Relaxed structures from a DFT study of Zn on Al's site near the interface of amorphous Al2O3 on amorphous InGa3Zn2O8

They can include metastable forms and reference structures, such as a clean host or a free molecule. Learned potentials proposed many of the starting structures, and made any amorphous part.

A periodic cell (Al103Ga60In20O316Zn41, charge +1), relaxed in HSE06:
540
Lattice="11 11 0 -11 11 0 0 0 25.3497" pbc="T T T"
Ga -2.643 3.922 0.222
O -3.147 9.364 0.2
O 7.873 9.364 0.227
Ga -2.624 14.934 0.213
O 0.256 9.901 0.261
O 0.283 20.901 0.28
In 2.529 3.883 0.383
In 2.53 14.917 0.405
O -5.408 7.214 0.665
Zn -3.497 11.297 0.673
Zn 7.556 11.313 0.71
Zn -7.405 11.676 0.661
Zn 3.574 11.704 0.675
O 5.657 7.178 0.757
Ga -1.436 9.084 0.917
Ga -5.458 16.23 0.926
Ga 5.543 16.258 0.943
Ga -1.412 20.087 0.925
Ga 3.378 7.312 0.98
Ga 3.461 18.353 0.98
O -2.081 5.484 1.143
O 3.682 5.458 1.093
O -2.045 16.487 1.132
O 3.689 16.481 1.122
In -0.056 6.183 1.224
O 1.474 7.712 1.172
O -5.228 14.168 1.181
O 5.794 14.201 1.199
In -0.016 17.198 1.237
O 1.529 18.723 1.174
O -2.017 2.851 1.598
O -2.021 13.853 1.587
O 0.344 0.993 1.74
Zn -0.067 2.879 1.657
O 3.256 10.142 1.734
O 0.33 11.991 1.724
O -8.038 13.299 1.661
O 2.959 13.325 1.671
Zn -0.069 13.884 1.652
O -7.718 10.129 1.751
Zn -9.561 9.698 1.894
Zn 1.416 9.711 1.871
O -2.041 10.541 2.128
O 8.981 10.542 2.143
O -4.742 11.341 2.176
O 6.292 11.367 2.192
O 0.71 4.492 2.347
O -1.144 7.796 2.318
O 0.74 15.489 2.335
O -1.127 18.8 2.324
Ga -4.968 13.086 2.599
Ga 6.047 13.108 2.612
O 3.905 7.821 2.71
O -5.014 5.544 2.778
Zn -2.718 6.418 2.763
O -7.063 7.831 2.759
O -5.016 16.485 2.764
Zn -2.695 17.413 2.755
O -3.762 8.013 3.104
O 7.245 7.998 3.103
Ga -0.733 11.39 3.113
Ga 10.284 11.391 3.135
Ga 5.6 7.28 3.216
Zn -2.308 3.682 3.27
Zn -2.334 14.661 3.266
Ga -5.391 7.309 3.355
Ga 3.83 9.909 3.436
Ga -8.191 13.008 3.442
Ga -7.157 9.888 3.465
In -3.729 10.019 3.462
In 7.281 10.004 3.465
Ga 2.817 13.045 3.454
O 0.351 9.846 3.573
O 0.367 20.846 3.596
O -6.361 13.524 3.842
O 4.648 13.563 3.847
O 0.941 6.741 3.907
Ga -0.303 8.087 3.948
O -3.732 13.423 3.926
O 7.273 13.472 3.941
Zn -6.245 15.557 3.866
Zn 4.766 15.597 3.888
O 0.941 17.748 3.883
Ga -0.302 19.092 3.96
Ga 1.247 4.831 4.073
O -8.153 11.356 4.146
O 2.851 11.385 4.131
Ga 1.253 15.841 4.067
O -1.002 1.841 4.286
O -2.304 5.249 4.298
Zn 2.809 7.143 4.267
O -1.008 12.834 4.272
O -2.309 16.231 4.288
Zn 2.794 18.151 4.287
O -5.59 9.762 4.402
O 5.402 9.792 4.361
O 1.749 2.955 4.559
O 3.094 5.205 4.636
O 1.746 13.977 4.573
O 3.096 16.227 4.652
O -2.399 10.673 4.947
O 8.608 10.686 4.945
O -8.053 8.921 5.028
O 2.933 8.94 4.969
O 5.095 7.234 5.058
Zn -9.418 10.332 5.131
Zn 1.574 10.352 5.086
O -5.864 7.225 5.173
Ga -2.701 12.517 5.209
Ga 8.294 12.53 5.203
Ga -5.527 13.444 5.542
Ga 5.473 13.479 5.548
O -0.986 8.031 5.624
O -5.101 15.244 5.585
O 5.895 15.286 5.609
O -0.981 19.033 5.634
O 0.521 4.691 5.821
Zn -0.309 13.932 5.835
O 0.511 15.723 5.805
Zn -0.31 2.907 5.872
Ga 4.596 8.866 5.901
Ga -6.404 8.853 5.982
O -4.36 12.164 6.127
O 6.635 12.185 6.114
In -3.202 4.981 6.188
In -3.197 15.982 6.183
Zn 4.814 5.86 6.309
Zn 4.793 16.861 6.433
O -2.259 2.867 6.498
In 2.438 3.827 6.482
O -2.251 13.861 6.489
In 2.426 14.889 6.504
Zn -0.278 6.334 6.551
Zn -0.262 17.352 6.577
In -1.92 9.567 6.689
In 9.127 9.602 6.696
O 0.559 10.322 6.676
O -6.958 13.421 6.723
O 4.042 13.477 6.723
O 0.557 21.288 6.716
O 4.53 10.457 6.942
O -6.471 10.442 7.008
O -3.928 9.165 7.248
O 7.102 9.202 7.209
O 1.285 7.091 7.442
Ga -4.695 10.818 7.377
Ga 6.289 10.834 7.353
O 0.941 13.511 7.434
O 0.955 2.459 7.452
O -1.837 5.738 7.454
O -1.821 16.735 7.457
O 1.288 18.071 7.522
O -4.684 17.027 7.555
O 3.645 5.079 7.657
O -4.709 6 7.683
O 4.212 8.066 7.68
Zn 1.477 11.641 7.713
O 3.592 16.104 7.737
O -6.8 8.048 7.796
Ga 0.829 8.786 7.756
Zn -9.511 11.584 7.798
Ga 0.831 19.761 7.825
O -2.177 11.262 8.069
O 8.862 11.276 8.084
Ga -6.565 12.911 8.436
Ga 4.429 12.94 8.428
Zn 2.884 6.726 8.515
O -0.907 8.886 8.475
In -2.977 13.217 8.472
In 8.032 13.22 8.48
O -0.92 19.872 8.512
Ga 3.842 9.794 8.603
In 6.18 7.838 8.681
Ga -7.148 9.781 8.681
O -4.886 12.155 8.707
O 6.107 12.171 8.691
Zn 2.851 17.697 8.716
In -4.845 7.817 8.796
O 3.126 11.749 8.817
Ga -5.581 15.838 8.829
O -8.976 9.546 8.93
O 2.034 9.507 8.888
O -7.857 11.744 8.915
O -3.905 15.005 9
Ga 5.448 15.834 8.975
O -3.882 3.984 9.111
Ga 0.365 2.732 9.22
Zn -2.234 5.14 9.224
Ga 0.347 13.768 9.197
Zn -2.223 16.105 9.2
O -1.354 3.22 9.528
O -1.375 14.225 9.54
O 5.447 9.69 9.583
O -6.517 14.312 9.613
O 4.465 14.308 9.646
O 0.244 0.868 9.72
O -5.542 9.683 9.661
O 0.23 11.897 9.66
O 1.619 3.937 9.845
O 4.864 6.362 9.786
Ga -1.415 10.936 9.761
Ga 9.585 10.918 9.785
Ga -1.515 7.916 9.909
O 1.568 14.983 9.856
Ga -1.569 18.901 9.928
O -6.16 6.3 9.986
O -3.22 7.279 9.973
O -3.292 18.315 9.98
O -0.891 6.253 10.309
Zn 1.924 11.137 10.308
Zn -9.081 11.073 10.402
O -1.019 17.225 10.416
Zn 6.27 11.223 10.541
O 2.194 6.901 10.592
Zn -4.706 11.235 10.559
O -2.781 12.005 10.563
O 8.211 11.995 10.566
O 2.064 17.924 10.654
Ga 3.106 3.337 10.834
Ga 3.057 14.382 10.823
O -1.234 9.478 10.982
O -1.283 20.455 11.012
In 0.742 5.397 11.136
In 0.686 16.417 11.212
O 2.928 9.878 11.281
Ga 4.099 6.499 11.426
O -8.058 9.816 11.389
O 2.446 12.775 11.496
O -8.543 12.773 11.576
In -1.861 2.574 11.655
In -1.818 13.554 11.688
Zn -3.186 17.219 11.688
Zn -3.186 6.313 11.759
Ga 2.104 8.386 11.818
Ga 4.414 17.38 11.787
O 3.639 4.716 11.936
Ga 2.165 19.286 11.927
O -0.007 3.507 11.99
O -5.65 12.016 12.084
O 5.336 11.967 12.084
O -0.034 14.562 12.08
O 3.557 15.674 12.052
O -2.762 4.459 12.164
O -2.871 15.365 12.192
O 5.92 6.591 12.448
O -4.94 6.919 12.429
Zn 3.692 11.105 12.56
Zn -7.311 11.161 12.563
O 3.473 7.591 12.753
Ga -1.176 9.118 12.839
O -0.653 12.034 12.81
Ga 1.11 12.53 12.796
Ga -1.224 20.013 12.844
O -0.673 1.125 12.885
Ga 1.121 1.581 12.894
O 0.592 8.318 12.941
O -2.586 18.734 12.925
O -2.514 7.846 12.972
O 3.474 18.48 13.004
O 0.577 19.305 13
Zn -5.815 15.833 13.064
O 0.551 5.643 13.239
O 0.674 16.647 13.32
Ga -4.718 12.727 13.45
Ga 6.17 12.861 13.411
O 1.985 11.057 13.523
Ga 6.675 8.039 13.561
Ga -4.264 8.24 13.567
O -8.989 11.105 13.592
O -2.879 13.005 13.648
O 8.017 13.091 13.596
Al 0.027 4.046 13.686
O 5.991 14.666 13.676
Al -3.188 4.087 13.834
O 6.484 9.837 13.788
O -4.394 10.041 13.826
Al 0.192 15.05 13.838
Zn 4.11 15.139 13.785
O -4.842 14.522 13.918
Al -3.05 15.001 13.92
O 1.414 13.794 14.039
O 1.278 2.889 14.172
Al 0.712 7.053 14.222
Al 0.708 18.064 14.303
O -1.253 10.001 14.448
O 9.639 9.981 14.397
Ga 9.38 11.901 14.541
O -1.468 4.01 14.627
Ga -1.484 11.913 14.602
O -1.392 14.971 14.626
Zn 3.789 7.648 14.65
O -3.496 5.607 14.794
Al -7.254 7.524 14.854
O -3.428 16.534 14.863
O 4.352 5.222 15.022
O 4.206 16.721 15.023
O 5.782 7.395 15.13
O -5.206 7.614 15.12
O -7.576 9.325 15.125
O 3.447 9.481 15.143
O 5.524 12.317 15.103
O 2.129 6.696 15.158
Al -8.91 10.527 15.238
Al 2.043 10.523 15.175
O -5.414 12.302 15.157
O -0.627 7.267 15.325
Al 6.452 10.751 15.273
O 2.097 17.826 15.304
O -0.668 18.297 15.348
O 3.72 3.943 15.368
Al -4.45 10.795 15.391
O 3.334 14.435 15.526
Al -5.118 5.796 15.631
Al -2.201 6.483 15.726
Al 1.546 13.52 15.829
Al -5.007 16.695 15.776
Al -2.209 17.494 15.819
O -0.562 1.876 15.924
Al 1.173 2.432 15.918
Al 2.378 5.163 15.924
O 8.035 11.351 15.875
O -0.363 12.888 15.89
O 0.869 15.288 15.894
Al 2.564 16.141 15.872
Al -1.06 20.01 15.929
Al -0.992 8.983 15.962
O -2.857 11.331 15.957
O -8.662 12.125 16.008
O 0.658 20.744 16.032
O -2.682 8.195 16.118
O 0.733 9.658 16.053
O 2.36 11.977 16.083
Al -5.988 13.731 16.106
O -2.735 19.21 16.116
O 0.865 4.24 16.173
Al 4.83 13.673 16.171
Al -1.268 3.542 16.439
Al -1.044 14.559 16.409
O 5.795 9.744 16.522
O 5.837 15.128 16.469
O -5.211 9.773 16.568
O -5.018 15.098 16.644
Al -4.354 8.193 16.779
Al 6.587 8.164 16.813
Al 4.116 9.34 16.762
Al -6.884 9.362 16.798
O -2 5.172 16.938
O -6.922 7.648 17.021
O -2.741 13.845 16.972
O 8.074 13.856 16.977
O -1.874 16.169 16.98
O -4.285 6.361 17.201
O 4.248 7.664 17.185
O -4.155 17.351 17.247
Al -3.675 4.435 17.391
O -8.125 10.289 17.506
Al -2.907 12.19 17.506
Al 8.006 12.174 17.46
Al -3.486 15.369 17.462
O 2.687 5.331 17.629
O -6.607 13.031 17.578
O 2.666 16.302 17.614
O 2.982 10.192 17.694
O 4.419 12.942 17.68
O 1.554 2.53 17.841
Al 1.243 9.614 17.786
O 1.672 13.576 17.796
Al 1.142 20.66 17.767
Al 2.795 12.021 17.935
Al -8.22 12.11 17.88
O -0.697 9.106 18.107
Al 2.909 17.978 18.144
O -0.741 20.118 18.117
O -0.688 3.442 18.233
Al 3.007 6.99 18.203
O 1.514 7.936 18.225
O -0.523 14.487 18.233
O 1.484 19.006 18.232
Al 1.249 4.343 18.286
O -4.366 11.634 18.324
O 6.605 11.579 18.342
Al 1.313 15.335 18.374
O -4.064 8.516 18.507
O 6.957 8.524 18.518
O -1.489 11.834 18.484
O 9.401 11.801 18.491
Al -0.053 1.802 18.624
O 0.181 5.721 18.561
O -10.076 11.21 18.626
O 1.011 11.21 18.596
Al 0.067 12.811 18.551
O 0.267 16.753 18.629
Al -1.462 5.057 18.977
Al -3.661 6.822 18.972
Al -0.146 7.426 18.954
Al -1.378 16.074 19.002
Al -3.616 17.837 18.996
Al -0.134 18.456 18.982
O -3.423 4.797 19.107
O -1.914 6.862 19.104
Al -5.749 12.57 19.144
O -1.873 17.868 19.124
Al 5.236 12.544 19.232
O -3.316 15.761 19.161
Al -1.394 10.269 19.331
Al 6.474 10.053 19.414
Al 9.531 10.239 19.361
O -6.274 9.379 19.52
Al -4.54 10.006 19.485
O -7.483 11.972 19.581
O 4.839 9.344 19.704
O 3.507 11.93 19.69
O 3.561 6.792 19.838
O 3.539 17.802 19.762
O 1.946 4.256 20.055
O -4.963 6.45 20.126
O 6.065 6.416 20.104
O -4.936 13.903 20.116
O 6.057 13.912 20.14
O 2.006 15.252 20.09
O -2.893 10.181 20.195
O 0.52 1.894 20.308
O 8.049 10.069 20.262
O 0.605 12.898 20.265
Al -6.044 7.865 20.547
Al -9.959 11.144 20.5
Al 1.114 11.148 20.484
Al -4.757 15.681 20.544
Al 6.219 15.701 20.547
O 2.214 9.73 20.603
O -8.798 9.783 20.595
Al -7.121 10.523 20.623
O -5.233 11.457 20.594
O 5.824 11.468 20.648
O -1.125 4.695 20.69
O 0.305 7.475 20.666
Al 5.013 7.814 20.672
Al 3.884 10.461 20.699
O -1.074 15.705 20.716
O 0.304 18.508 20.698
Al 3.021 5.474 20.839
O -0.429 10.313 20.769
Al 3.048 16.51 20.838
O -0.49 21.307 20.795
Al 1.382 3.05 21.243
O -4.655 8.776 21.338
Al 1.428 14.037 21.26
O 4.456 4.58 21.396
O 4.462 15.595 21.399
Al 0.142 5.822 21.545
Al 1.835 8.136 21.54
Al -4.334 12.792 21.462
Al 6.665 12.827 21.491
Al 1.832 19.177 21.537
Al 0.171 16.834 21.574
O 6.362 8.538 21.654
O -7.297 8.226 21.848
Al -3.263 9.637 21.841
O 3.69 8.199 21.911
Al 7.697 9.555 21.922
O -2.663 13.367 21.949
O 1.923 17.277 21.947
O -3.725 4.872 22.035
O 1.895 6.239 21.951
O 8.341 13.338 21.988
O -3.725 15.884 22.047
Al -2.046 15.216 22.142
Al -2.042 4.21 22.154
O -8.244 13.437 22.233
O -9.928 11.391 22.293
O 1.117 11.394 22.279
O 2.795 13.432 22.261
O 0.505 3.996 22.404
O -7.007 10.955 22.449
O 0.57 15.006 22.415
O 4.017 10.922 22.501
Al -0.27 10.184 22.582
Al -6.784 14.354 22.644
Al -0.296 21.167 22.612
O -1.818 9.072 22.693
Al 4.227 14.382 22.667
O -1.809 20.045 22.741
O -1.129 6.045 22.763
O -3.8 11.141 22.795
O -5.296 13.421 22.825
O -1.107 17.027 22.799
O 7.196 11.082 22.881
O 5.718 13.458 22.857
O 0.894 8.817 23.031
Al -8.447 11.814 23.032
O 0.915 19.832 23.043
Al 2.583 11.814 23.051
Al -4.347 5.768 23.435
O -5.902 6.422 23.376
Al -2.454 12.406 23.449
O 5.081 6.395 23.479
Al -1.672 7.49 23.523
Al -6.715 7.924 23.455
Al 4.296 7.919 23.508
Al -5.536 10.838 23.467
Al 5.469 10.804 23.548
Al 8.517 12.346 23.472
Al -4.347 16.776 23.451
Al -1.664 18.466 23.567
O -0.968 11.492 23.849
O -1.679 3.785 23.947
O 10.018 11.471 23.891
O -1.669 14.74 23.924
O -3.351 7.134 23.983
O -5.5 9.153 24.03
O -3.334 18.106 24.049
Al 0.083 3.972 24.073
Al 0.096 14.979 24.067
O 5.462 9.145 24.176
O -6.892 14.456 24.401
O 4.113 14.496 24.422
O 2.949 8.029 24.643
O -8.02 8.051 24.628
O -8.845 11.556 24.691
O 2.145 11.556 24.698
O -4.308 4.607 24.829
Al 1.108 8.393 24.774
Al -5.231 13.578 24.755
Al 5.762 13.596 24.775
O -4.298 15.575 24.822
Al 1.141 19.401 24.784
O -5.816 11.841 24.888
O 5.164 11.874 24.912
O -3.42 12.906 24.851
O 7.581 12.918 24.872
O 0.966 5.151 25.018
O -0.68 7.711 24.978
Al -4.354 8.207 25.012
O 0.971 16.162 25.015
O -0.644 18.711 24.997
O 0.565 2.595 25.066
Al 6.664 8.187 25.076
O 0.561 13.603 25.067
Al 0.444 0.753 25.221
Al 0.433 11.762 25.208
